First-principles data

At the r²SCAN level, Hf2TiO6 (space group Pbcn) (temperature: 300) shows a lattice thermal conductivity along c at 300 K by the Boltzmann equation in r2SCAN of 4.46 W/(m K). At the r²SCAN level, Cd3Te2S (space group P3m1, No. 156) shows a lattice thermal conductivity along c at 300 K by the Boltzmann equation in r2SCAN of 3.52 W/(m K). At the r2SCAN+rVV10 level, Zn4TeSe3 (space group I-42m, No. 121) (temperature: 300) shows a lattice thermal conductivity along c at 300 K by the Boltzmann equation in r2SCAN of 12.96 W/(m K). At the r2SCAN+rVV10 level, Rb2CuTaTe4 (space group Fddd, No. 70) (temperature: 300) shows a lattice thermal conductivity along c at 300 K by the Boltzmann equation in r2SCAN of 0.25 W/(m K). According to r2SCAN+rVV10, Zn3Te2Se (space group Imm2) (temperature: 300) has a lattice thermal conductivity along c at 300 K by the Boltzmann equation in r2SCAN of 11.93 W/(m K). According to r²SCAN, MgGeTeO6 (space group P312, No. 149) (temperature: 300) has a lattice thermal conductivity along c at 300 K by the Boltzmann equation in r2SCAN of 7.15 W/(m K) and a rise in the lattice thermal conductivity in r2SCAN at 300 K with one isotope of each element of 2.8 %. At the r2SCAN+rVV10 level, CdGaSbTe (space group R3m, No. 160) (temperature: 300, grain: 50) shows a lattice thermal conductivity along c at 300 K by the Boltzmann equation in r2SCAN of 5.79 W/(m K). According to r²SCAN, Pr2SeS2 (space group Pnma, No. 62) (temperature: 300) has a lattice thermal conductivity along c at 300 K by the Boltzmann equation in r2SCAN of 2.39 W/(m K). According to r²SCAN, Y3CoO6 (space group R-3) (temperature: 300) has a lattice thermal conductivity along c at 300 K by the Boltzmann equation in r2SCAN of 9.26 W/(m K). According to r²SCAN, ScGaO3 (space group C2/m, No. 12) (temperature: 300) has a lattice thermal conductivity along c at 300 K by the Boltzmann equation in r2SCAN of 18.37 W/(m K). At the r²SCAN level, ZnAl2GeN4 (space group Pmn21) (temperature: 300) shows a lattice thermal conductivity along c at 300 K by the Boltzmann equation in r2SCAN of 75.27 W/(m K). At the r2SCAN+rVV10 level, rhombohedral Bi2Te3 (temperature: 300, grain: 20) shows a lattice thermal conductivity along c at 300 K by the Boltzmann equation in r2SCAN of 0.75 W/(m K). In the lab, it shows a thermal conductivity of 0.007 W/(cm K), or 0.7 W/(m K) (along c, 298 K). At the r2SCAN+rVV10 level, ZnGaPS (space group R3m) (temperature: 300, grain: 20) shows a lattice thermal conductivity along c at 300 K by the Boltzmann equation in r2SCAN of 36.00 W/(m K). According to r2SCAN+rVV10, Rb2Zn3SiP4 (space group Ibam, No. 72) (temperature: 300) has a lattice thermal conductivity along c at 300 K by the Boltzmann equation in r2SCAN of 1.54 W/(m K). According to r2SCAN+rVV10, AgCdAlTe3 (space group I-42d, No. 122) (temperature: 300) has a lattice thermal conductivity along c at 300 K by the Boltzmann equation in r2SCAN of 1.42 W/(m K). According to r²SCAN, Na6Hf2O7 (space group C2/c, No. 15) (temperature: 300) has a lattice thermal conductivity along c at 300 K by the Boltzmann equation in r2SCAN of 2.84 W/(m K). At the r2SCAN+rVV10 level, ZnBeTe2 (space group I-42d) (temperature: 300) shows a lattice thermal conductivity along c at 300 K by the Boltzmann equation in r2SCAN of 15.90 W/(m K). At the r²SCAN level, chalcopyrite AgAlS2 (temperature: 300) shows a lattice thermal conductivity along c at 300 K by the Boltzmann equation in r2SCAN of 1.08 W/(m K). At the r2SCAN+rVV10 level, Ag2CdZn3Ga2S8 (space group P-4, No. 81) (temperature: 300) shows a lattice thermal conductivity along c at 300 K by the Boltzmann equation in r2SCAN of 2.41 W/(m K). According to r²SCAN, cadmium thiogallate (CdGa2S4) (temperature: 300) has a lattice thermal conductivity along c at 300 K by the Boltzmann equation in r2SCAN of 7.61 W/(m K). According to r2SCAN+rVV10, CdInSbTe (space group Pmn21, No. 31) (temperature: 300) has a lattice thermal conductivity along c at 300 K by the Boltzmann equation in r2SCAN of 4.68 W/(m K). According to r²SCAN, CaSc2Te4 (space group C2/m, No. 12) (temperature: 300) has a lattice thermal conductivity along c at 300 K by the Boltzmann equation in r2SCAN of 3.36 W/(m K). According to r²SCAN, MgAl2GeN4 (space group Pmn21) (temperature: 300) has a lattice thermal conductivity along c at 300 K by the Boltzmann equation in r2SCAN of 91.76 W/(m K). At the r²SCAN level, Cu2ZnSiTe2Se2 (space group C2, No. 5) (temperature: 300) shows a lattice thermal conductivity along c at 300 K by the Boltzmann equation in r2SCAN of 3.64 W/(m K).